Calculated properties

crystal, space group, system, functional, remark, result
gaseous CoOBr2, -, name: dibromooxocobalt, G0W0@ωB97X-D3(BJ)//ωB97X-D3(BJ), not checked against measurements, "IE of occupied level 1, numbered from the top with degenerate levels merged 10.7 eV; IE of occupied level 2, numbered from the top with degenerate levels merged 10.9 eV; IE of occupied level 3, numbered from the top with degenerate levels merged 11.1 eV; IE of occupied level 4, numbered from the top with degenerate levels merged 11.1 eV; IE of occupied level 5, numbered from the top with degenerate levels merged 11.3 eV; IE of occupied level 6, numbered from the top with degenerate levels merged 11.4 eV"
clean GaN(000-1)-2×2 with Ga adatoms, -, "reaction AsH3(g) → AsH2* + H* (dissociative adsorption; AsH2 goes to the Ga adatom and H to the N rest atom) at an adatom and the nearest rest atom (bare Ga and bare N), 1.05 nm² cell", r2SCAN+rVV10, this method missed its lab check on barriers; no saddle was found; the barrier from the intact adsorbed state is unknown, forward barrier from the beginning of the reaction path 0.00 eV
iPrOH adsorbed on bare In0.5Ga0.5As(110), -, "coverage 0.69 per nm², intact", r2SCAN+rVV10, the alloy is an ordered stand-in, "Q_Bader(adsorbate), net 0.00 e; vacuum energy level shift on adsorption -0.60 eV"
"hydroxylated wurtzite ZnO(0001), with 5.6 bridging OH per nm²", -, "surface Zn atom (bonded to 4 O; 1.3 Å below the adsorbate-free surface's top heavy atom; one of 2 alike) beside the adsorbed product of the step O-SnMe3* + H2O → O-SnMe2(OH)* + CH4 (earlier: SnMe4 binds at O-H and loses Me as CH4), coverage 0.92 per nm²", r2SCAN on r2SCAN+rVV10 geometries, the slab has an unscreened polarization field; the product may have lower forms, ground-state Bader charge of Zn 1.28 e; q_Bader(Zn) with the core hole (hole charge included) 1.84 e; range (max − min) of Zn 2p3/2 shifts over like atoms in the initial-state approximation 0.16 eV
HfZrO4, Cmmm, Co on Hf's site, r2SCAN with HSE06 band edges, such peaks were too low in GaN; this method missed its lab check on levels, PL peak position for radiative electron capture by the -1 charge state 2.41 eV
α-cristobalite SiO2(101) with 4.9 single silanols per nm², -, "C atom (bonded to 3 H and Ga; one of 2 alike) of intact adsorbed GaMe2(OiPr), coverage 0.61 per nm²", PBEsol ΔSCF on r2SCAN+rVV10 geometries, "its lab check passed, but had no case like this", binding energy Eb of the carbon 1s level with respect to the vacuum level of the surface without adsorbates (calibrated to one measured line) 289.32 eV
AlN(101̄0) (clean surface), -, "Cl atom (in Cl4Si2; bonded to Si; one of 2 alike) of reacted Si2Cl6 (split into Cl4Si2 (on Al and N) and 2 × Cl (on Al)), coverage 1.08 per nm²", PBEsol ΔSCF on r2SCAN+rVV10 geometries, "its lab check passed, but had no case like this; other products may be lower", binding energy Eb of the chlorine 2p3/2 level with respect to the vacuum level of the surface without adsorbates (calibrated to one measured line) 205.01 eV
amorphous In-Ga-Zn oxide (In:Ga:Zn = 2:3:1), -, "O atom (bonded to 2 In and 1 Ga; 3.47 Å from the defect) at an O vacancy holding one H (charge +1; as H on metal; the missing O was bonded to 2 In and 2 Ga; nearest metals Ga at 1.9 Å, Ga at 2.2 Å, In at 2.4 Å, In at 2.4 Å and Zn at 3.5 Å)", HSE06 on r2SCAN geometries, such values missed their lab check; a learned potential made the glass, ¹⁷O QCC (C_Q) 6.50 MHz
baddeleyite (ZrO₂), -, "Y-N pair (Y_Zr–N_O), charge +3, spin 1/2, on the O site with 3 Zr at a mean 2.09 Å, about C1 symmetry, nucleus: Zr with 6 O at 2.07 to 2.20 Å and 1 N at 2.42 Å, 2.42 Å from the atom with the most spin", r2SCAN on HSE06 geometries, the isotropic part lacks core polarization; in a test radical the isotropic part was over 25% off the all-electron value, anisotropic component (A∥ − A_iso)/2 of the ⁹¹Zr hyperfine tensor 0.77 MHz
the gas-phase ligand exchange Sn(N(CH3)2)4 + Si2H6 → SnH(N(CH3)2)3 + CH3N(CH3)SiH2SiH3, -, -, PW6B95-D3(BJ)//ωB97X-D3(BJ), not checked against measurements, "Δ‡H at 298 K (singlet PES, referenced to separated reactants) 21.4 kJ/mol"
bare β-Si₃N₄ (101̄0) surface, -, "surface Si atom (bonded to 3 N, and to Cl of the adsorbate; 0.2 Å above the adsorbate-free surface's top heavy atom) beside intact adsorbed SiCl4, coverage 0.76 per nm²", HSE06 ΔSCF on r2SCAN+rVV10 geometries, "its lab check passed, but had no case like this; at best metastable, as a reacted form is lower", binding energy Eb of the silicon 2p3/2 level with respect to the vacuum level of the surface without adsorbates (calibrated to one measured line) 108.42 eV; Si 2p3/2 CLS relative to the substrate component 0.98 eV
Ir in place of one Co atom 4.3 Å below the Co/Si-terminated CoSi(100) surface, -, -, rev-vdW-DF2, this method missed its lab check on pure metals; the clean slab may be magnetic, "reaction energy for substituting Ir for Co, consuming solid Ir and forming ferromagnetic solid Co 0.31 eV"
amorphous InGaZnO₄ quenched at 270 K/ps, -, "O atom (neighbours Zn at 1.93 Å (which has 4 O), In at 2.06 Å (5 O), In at 2.13 Å (6 O)), defect-free, quenched sample 6, 1 eV broadening, energy scale calibrated to ZnO's measured peak", LAK with a full core hole on r2SCAN geometries, such values missed their lab check; a learned potential made the glass, photon energy at which the O K-edge absorption cross section first reaches 0.25 Mb 531.04 eV; normalized first moment of the O K-edge XAS spectrum over 528–548 eV 538.46 eV; O K-edge NEXAFS peak position (1st of 2) 533.5 eV; O K-edge photoabsorption peak location (no. 2 of 2) 538.2 eV
InP, -, "migration of the Ta interstitial, path: the lowest for long-range travel, charge +4", GGA-PBEsol, -, barrier height for migration 1.98 eV
reaction Sc(N(CH3)2)* → Sc(CH3NCH2)* + H* on Sc/Si-terminated ScSi(010) (axes c < a < b), -, -, r2SCAN+rVV10//rev-vdW-DF2, this method puts whole depositions too far uphill, reaction energy at infinite separation of the adsorbed species -0.51 eV
gaseous Nb(OEt), -, name: ethoxoniobium, binary-encounter-Bethe (BEB) theory on G0W0 levels//ωB97X-D3(BJ), not checked against measurements, "k_ion (Maxwellian electrons, kBT = 2 eV) 2e-15 m³/s; k_ion (Maxwellian electrons, kBT = 3 eV) 9.3e-15 m³/s; k_ion (Maxwellian electrons, kBT = 5 eV) 3.7e-14 m³/s; k_ion (Maxwellian electrons, kBT = 10 eV) 1.4e-13 m³/s"
"La-doped tetragonal HfO₂ (P42/nmc, 6.25% cation substitution, 1.56% of O sites vacant for charge compensation) with dopants sequentially filling adjacent cation planes perpendicular to the b axis of the polar phase", -, "stress-free, Hf30La2O63 cell", r²SCAN, "not checked against measurements; the tetragonal cell is distorted, and is tetragonal only on average", shortest edge length of the pseudo-cubic unit cell 5.121 angstrom; intermediate pseudo-cubic cell parameter 5.138 angstrom; largest of the three pseudocubic cell lengths 5.166 angstrom
interstitial-type O defect near the boundary of non-crystalline HfO₂ on non-crystalline InGaZn₄O₇, -, "0.1 Å into the amorphous InGaZn4O7 from interface 2, bonded to 2 O at charge +2, bonded to 1 Ga + 1 Hf + 1 Zn at charge -2", HSE, one site in one model; the glass itself may hold the carrier; not converged with the cell's size; this method missed its lab check; includes rebonding, configuration coordinate displacement ΔQ for the 0/-2 transition 17.6 amu^½ Å
bixbyite In₂O₃, -, "Zn-Ge pair (Zn_In–Ge_In), charge +1, spin 1/2, on the In site with 6 O at a mean 2.18 Å and the In site with 6 O at a mean 2.19 Å, about C1 symmetry, nucleus: Zn with 5 O at 2.04 to 2.19 Å, part of the defect, 2.19 Å from the atom with the most spin", r2SCAN on HSE06 geometries, "a lower, rearranged state exists; the isotropic part lacks core polarization", a_iso(⁶⁷Zn) -44.2 MHz; axial hyperfine parameter b(⁶⁷Zn) (where A∥ = a + 2b) -5.32 MHz
"In-Ga-Zn oxide (amorphous, 3:1:1 metal atomic ratio)", -, "In atom (bonded to 6 O; 3.71 Å from the defect) at an O vacancy holding one H (charge +1; as H on metal; the missing O was bonded to 2 In and 2 Zn; nearest metals Zn at 1.7 Å, Zn at 1.8 Å, In at 2.5 Å, In at 2.7 Å and Zn at 3.6 Å)", LAK on r2SCAN geometries, "such values missed their lab check, which had only other elements; a learned potential made the glass", ¹¹⁵In NQCC (C_Q) 169 MHz
Ga-Zn-O in the amorphous phase (Ga:Zn at. ratio 5:1), -, "Ga atom (with a share of the trapped electrons; neighbours O at 1.85, 1.87 and 1.96 Å; nearest metal Zn at 2.64 Å; 1.7 Å from the defect) at an O vacancy (charge 0; the missing O was bonded to 2 Ga and 1 Zn; nearest metals Zn at 1.6 Å, Ga at 1.7 Å, Ga at 1.7 Å, Ga at 3.2 Å and Ga at 3.7 Å)", r²SCAN, such values missed their lab check; a learned potential made the glass, C_Q(⁷¹Ga) 15.9 MHz; EFG asymmetry parameter η 0.28
TiN, Fm-3m, "cleavage through a sheet of O on N sites in the (100) plane, 2.79 O per nm² or 1 per 4 primitive cells of the plane, neutral cell, cut between atomic planes 2.12 Å apart, with Ti and N outermost on both sides", PBEsol on rescaled r2SCAN geometries, not checked against measurements, "change in relaxed cleavage energy per oxygen atom (energy of segregation from the crystal to the cleaved surface, negative means embrittlement) -0.36 eV; relative change in relaxed work of separation with respect to the pure crystal -5.5 %; energy per unit cross-sectional area to cleave into two relaxed surfaces 2.81 J/m^2"
AlSb (F-43m) with Ge on 3.12% of the Al sites (5.4×10²⁰ cm⁻³), -, "periodic array of neutral dopants, at the undoped r2SCAN+rVV10 lattice, no spin-orbit coupling", r²SCAN, not checked against measurements, calculated centre of gravity of the minority-spin impurity band in the band gap above the top of the valence band 1.19 eV; calculated minimum energy E_min of the impurity-derived minority-spin gap states (vs. VBM) 0.82 eV; calculated top of the minority-spin in-gap impurity band relative to the VBM 1.30 eV; minority-spin (↓) in-gap IB filling 37 %; Ge contribution to the minority-spin impurity band in the band gap 20 %; proportion of the impurity-induced minority-spin gap states on the germanium atom's nearest neighbours 48 %
SnS-type PbSnSeTe monolayer with an upper Sn–Se sublayer and a lower Pb–Te sublayer, -, "in a form with no polar shift, on the polar form's lattice", HSE06 on r2SCAN+rVV10 geometries, not checked against measurements, energy referenced to the polar state 121.60 meV per 4-atom cell